r2SCAN run on Pr2GeAs in Cmcm finished: electric field gradient Vzz at the As site = -2.57 10²¹ V/m², asymmetry parameter of the electric field gradient at the arsenic site = 0.16, ⁷⁵As NQR frequency = 9.70 MHz, CQ(⁷⁵As) = 19.3 MHz
r2SCAN run on PaAs₂ in P4/nmm, no. 129 finished: electric field gradient Vzz at the As site = -21.08 10²¹ V/m², asymmetry parameter of the electric field gradient at the arsenic site = 0.00, ⁷⁵As NQR frequency = 79.2 MHz, CQ(⁷⁵As) = 158.5 MHz
r2SCAN run on CaAs in P6̄2m, no. 189 finished: electric field gradient Vzz at the As site = 34.76 10²¹ V/m², asymmetry parameter of the electric field gradient at the arsenic site = 0.00, ⁷⁵As NQR frequency = 130.7 MHz, CQ(⁷⁵As) = 261.4 MHz